We ran PBEsol on hexagonal TaC [P-62m, No. 189] and found that its ρ_calc is 13.48 g/cc, its average nearest-neighbor distance is 2.155 Å, its lattice constant a is 5.243 Å, its cell parameter along the c axis is 2.996 Å and its average nearest-neighbor distance at the 5-coordinate C site is 2.175 Å. Experimentally, TaC (NaCl type, Fm-3m) has a density of 14.5 g/cm³ (X-ray density).

We ran PBE on Ir and found that its ρ_calc is 21.97 g/cc, its average nearest-neighbor distance is 2.739 Å, its lattice constant a is 3.873 Å and its average nearest-neighbor distance at the 12-coordinate Ir site is 2.739 Å. Measurements on it find a density of 22.5 g/cm³ (given as specific gravity) and a = 3.839 Å (fcc, synthetic).

We ran r²SCAN on NaBaHfBiO6 [F-43m] (-2.25% uniaxial strain along [110]) and found that its ρ_calc is 7.594 g/cc, its average nearest-neighbor distance is 2.204 Å, its d_min(Hf–first shell) is 2.043 Å, its longest Hf–neighbour distance in the first coordination sphere is 2.070 Å and its average transverse strain is 0.651 %.

We ran r²SCAN on monoclinic InAl3N4 [Cm, No. 8] and found that its ρ_calc is 4.515 g/cc, its average nearest-neighbor distance is 1.920 Å, its lattice constant a is 10.36 Å, its b lattice parameter is 6.419 Å, its cell parameter along the c axis is 7.593 Å and its angle β between the conventional lattice vectors a and c is 132.8 °.

When orthorhombic RuCoPtNi [Pmmm, No. 47] is calculated with PBE, the ρ_calc is 13.24 g/cc, the average nearest-neighbor distance is 2.597 Å, the lattice constant a is 3.589 Å, the b lattice parameter is 3.754 Å, the cell parameter along the c axis is 3.853 Å and the average nearest-neighbor distance at the 12-coordinate Pt site is 2.640 Å.

We ran PBE on orthorhombic HfIrSi2 [Pmma, No. 51] and found that its ρ_calc is 11.09 g/cc, its average nearest-neighbor distance is 2.558 Å, its lattice constant a is 7.435 Å, its b lattice parameter is 3.607 Å, its cell parameter along the c axis is 4.767 Å and its average nearest-neighbor distance at the 6-coordinate Ir site is 2.560 Å.

We ran rev-vdW-DF2 on NbMoSe4 [P-6m2] and found that its ρ_calc is 6.594 g/cc, its average nearest-neighbor distance is 2.573 Å, its lattice constant a is 3.376 Å, its cell parameter along the c axis is 12.88 Å and its average nearest-neighbor distance at the 6-coordinate Nb site is 2.593 Å.

We ran PBEsol on GaAl3S6 [R-3] and found that its ρ_calc is 3.180 g/cc, its average nearest-neighbor distance is 2.389 Å, its lattice constant a is 5.995 Å, its cell parameter along the c axis is 17.26 Å and its average nearest-neighbor distance at the 4-coordinate S site is 2.421 Å.